DFT results

lithium hexafluoroplumbate(IV) (R$\bar{3}$) by DFT-HSE06 -> calculated band gap 5.28 eV
PbCu$_2$SiS$_4$ (Pc), no spin by r²SCAN+rVV10 -> calculated band gap 1.71 eV [experiment: PbCu2SiS4 (α, trigonal): band gap 1.69 eV]
BaScPt$_2$ (100) surface (P2$_1$/m) by DFT-r2SCAN -> work function 1.70 eV
Gd$_2$RuPd (Amm2) by DFT-r2SCAN -> net magnetic moment 0.00 μB per atom
Lu$_2$CuAgPb$_2$ (01$\bar{1}$2) surface (P3m1) by DFT-r2SCAN (remark: on the Pb side of (01−12), nearest to Cu and Lu) -> energy of CH4's fragments side by side in r2SCAN -0.53 eV
silver gallium germanium sulfide (I$\bar{4}$) by DFT-HSE06 -> calculated band gap 3.11 eV [experiment: AgGaGeS4 (Fdd2): band gap 2.8 eV]
Zn-ZIF (2-CH$_3$, 4-Cl, 5-Cl) by our DFT code (PBE-D4) -> refractive index 1.454, static permittivity 2.40, largest sphere that fits 9.27 Å
Hg2Br2ClF (Cm) by r²SCAN+rVV10 -> formation energy -0.85 eV per atom
Th$_7$Co$_3$ (P6$_3$mc) by r²SCAN+rVV10 -> density 12.06 g/cm³, energy above competing phases -9 meV/atom, cohesive energy 6.14 eV/atom, states at Fermi level 1.10 per eV per atom
InAsO$_4$·H$_2$O (P$\bar{1}$) by DFT-r2SCAN -> net magnetic moment 0.00 μB per atom
Na-doped SnO (10^19.15 cm⁻³) grown at 540 °C with an anion share of 1 by VASP (PBEsol) -> log10 of the holes per cm³ 19.43, acceptor level 0.0606 eV, log10 of the compensating charge per cm³ 13.29, supersaturation -0.0180 eV
PtSeS (P3m1) by DFT-HSE06 -> calculated band gap 0.68 eV
F-terminated diamond (111) under −1.5% strain by DFT-PBEsol -> grafting energy 1.30 eV per site
UAu$_2$Pb (I4/mmm) by DFT-r2SCAN -> formation energy -0.36 eV per atom
NiSbAs (001) surface (Pbca) by RPBE (remark: on (001), nearest to Ni) -> barrier to splitting gaseous H2 in RPBE 1.21 eV, transition-state energy for splitting H2 in RPBE 1.21 eV, energy of H2's fragments side by side in RPBE 1.20 eV
NaGeSiH (P3m1) by DFT-r2SCAN -> calculated least direct gap 2.30 eV